First-principles data

DFT-HSE06 run on Ba3In2P4 (C2/c), P vacancy, site 8f at 0.16 0.09 0.57 (remark: further charges may be stable) finished: ε(3+/1+) − E_v = 0.12 eV, E_c − ε(3+/1+) = 1.70 eV, ε(1+/0) − E_v = 1.05 eV, donor ionization energy (1+/0) = 0.77 eV, acceptor ionization energy (0/1-) = 1.09 eV, E_c − ε(0/1-) = 0.73 eV
DFT-HSE06 run on ordered GaSb₀.₅P₀.₅ (I4̄2d), P-on-Ga antisite (P_Ga) finished: ε(2+/1+) − E_v = 0.56 eV, E_c − ε(2+/1+) = 1.04 eV, ε(1+/0) − E_v = 0.79 eV, donor ionization energy (1+/0) = 0.81 eV, acceptor ionization energy (0/1-) = 1.42 eV, E_c − ε(0/1-) = 0.18 eV